Computed values

With r²SCAN, we obtain for an O atom (bonded to 1 In, 1 Ga and 1 Zn; to 2 In, 1 Ga and 1 Zn without the defect; 3.58 Å from the defect) at interstitial H (charge -1; as a hydroxyl; nearest metals Ga at 2.4 Å, In at 2.6 Å, Ga at 2.7 Å, Ga at 2.9 Å and Zn at 3.1 Å) in non-crystalline InGaZnO4 formed by cooling at 3 kelvin per picosecond (remark: such values missed their lab check; a learned potential made the glass; metals trap two of the electrons, and in HSE06 such forms are almost never as stable as charge +1) a ¹⁷O quadrupole coupling constant (C_Q) of 5.09 MHz and an asymmetry ηQ of the quadrupole coupling tensor of 0.09.